Simulation summary

Mn3Co (P-6m2); BEEF-vdW (remark: doubtful: it includes the strain energy of another functional's geometry); energy of formation: 0.07 eV/atom
RbAlAsH (R3m); r2SCAN+D4 (remark: doubtful: it includes the strain energy of another functional's geometry); energy of formation: -0.57 eV/atom
KEuO2 (R-3m); MS-PBEl; energy of formation: -2.32 eV/atom
Sr2CeZrN4 (P2/m), 1 + 1 superlattice; SCAN+rVV10 (remark: doubtful: it includes the strain energy of another functional's geometry); energy of formation: -1.57 eV/atom
PtAuIn3 (P2/c), 2 + 2 superlattice; DFT (PBEsol); energy of formation: -0.31 eV/atom
K6OSeS (P-3m1), 2 + 2 superlattice; MACE-MPA-0 (machine-learned potential); energy of formation: -1.05 eV/atom
Ti4Mn3Rh (P4/mmm); r2SCAN-L; energy of formation: -0.42 eV/atom
Ca2PN3 (Cmc21); r2SCAN+rVV10 (remark: doubtful: it includes the strain energy of another functional's geometry); energy of formation: -1.33 eV/atom
BaLaCuS3 (P21/m); hybrid DFT (HSE06); energy of formation: -1.91 eV/atom
Y4Ru2Zn2BC (Pmma), 2 + 2 superlattice; r2SCAN+SOC (remark: doubtful: it includes the strain energy of another functional's geometry); energy of formation: -0.42 eV/atom
La2Au2AlInGa4 (Pmm2), 1 + 1 superlattice; hybrid DFT (HSE06); energy of formation: -0.72 eV/atom
V4InGaC2 (P-6m2), 1 + 1 superlattice; MACE-MPA-0 (machine-learned potential); energy of formation: -0.47 eV/atom